Q: What does r²SCAN+rVV10 give for an O atom (bonded to C, and to 2 Mo of the surface) of intact adsorbed RuCpEt(CO)2 on clean Mo(110) (at a coverage of 0.89/nm²)?
A: The oxygen–carbon bond length is 1.34 Å, the distance from O to the nearest surface Mo atom is 2.19 Å, the d_max(O–Mo) to the surface is 2.25 Å and the perpendicular height above the outermost heavy atom of the adsorbate-free substrate is 1.8 Å.

Task: estimate the GGA-PBEsol result for a single Co adatom on Ru(0001) with Co in a quarter of its top layer (remark: the added element's arrangement is assumed).
Answer: nearest Ru neighbor distance in the transition-state geometry of the most favorable hop 2.26 Å, Δz from the clean surface's topmost atom, at the saddle point of the hop with the lowest activation energy 1.71 Å, Bader charge at the saddle point of the lowest-barrier hop 0.11 e and magnitude of the adatom's Hirshfeld magnetic moment (spin only) at the easiest hop's transition state 1.85 μB

Task: estimate the HSE result for substitutional phosphorus on the nitrogen site in 2H-AlN (net charge: +1, unpaired electrons: 1).
Answer: d(P–Al) for the 3 closest Al atoms 2.19 Å, P–Al bond-stretching force constant (3 nearest Al neighbours) 12.5 eV/Å², 4th shortest P–Al interatomic distance 2.39 Å and bond-stretching force constant k between P and its 4th closest Al atom 4.7 eV/Å²

Q: What does r²SCAN give for 1/6[11-2](111) slip in GaSb (F-43m) (twinning GSFE path, glide set, starting from a crystal with an intrinsic stacking fault on the adjacent plane) (remark: not checked against measurements)?
A: The unstable stacking fault energy γ_usf relative to the perfect crystal, relaxed only along the fault normal is 1136 mJ/m², the normalised shear displacement at the peak of the γ-line, out-of-plane relaxation only is 0.5, the maximum restoring stress, relaxation along the plane normal only is 14.77 GPa and the generalised planar fault energy at full slip, measured from the fault-free crystal, with relaxation restricted to the normal direction is 48.9 mJ/m².

Q: What does PBEsol on rescaled r²SCAN geometries give for cleavage along a (111) plane doped with V at Al sites in Al (Fm-3m) (1 V per 4 primitive in-plane unit cells (planar density 3.63 × 10¹⁴ cm⁻²), electrically neutral cell, fracture plane between layers initially 2.30 Å apart) (remark: the same calculation in r2SCAN missed its lab check; may be of another magnetic state)?
A: The change in relaxed cleavage energy per vanadium atom (energy of segregation from the crystal to the cleaved surface, negative means embrittlement) is 0.51 eV and the relative change in relaxed cleavage energy compared with the pristine crystal is 15.1 %.

Q: What does r²SCAN+rVV10 give for SiBr4/Si(100)-p(2×2), clean surface with buckled dimers (intact molecule, surface coverage 0.85 nm^-2) (remark: at best metastable, as a reacted form is lower in r2SCAN+rVV10)?
A: The total Bader charge summed over the adsorbate atoms, net of nuclear charge is 0.01 e and the vacuum-level change caused by the adsorbate is -0.46 eV.

Q: What does a collision-limit estimate on CCSD(T)//PBE0-D3(BJ) give for the gas-phase reaction AlCl(OiPr)2 → AlCl(OiPr) + OiPr (remark: not checked against measurements)?
A: The log10 of the upper limit to the high-pressure-limit rate constant (s⁻¹) at 200 °C is -33.6, the log10 of the upper limit to the high-pressure-limit rate constant (s⁻¹) at 300 °C is -24.2 and the log10 of the upper limit to the high-pressure-limit rate constant (s⁻¹) at 400 °C is -17.6.

Task: estimate the r²SCAN result for C on N's site next to interstitial O in beta-Si3N4 (P63/m) (in its lowest form at each charge) (remark: the supercell may bias an open shell's anisotropy; not checked against measurements).
Answer: lowest eigenvalue of the elastic dipole tensor in charge state 0 (positive for lattice expansion) 4.9 eV, intermediate eigenvalue of the elastic dipole tensor in charge state 0 (positive for lattice expansion) 7.2 eV and maximum eigenvalue of the elastic dipole tensor P_ij for q = 0 (positive = expansive) 11.5 eV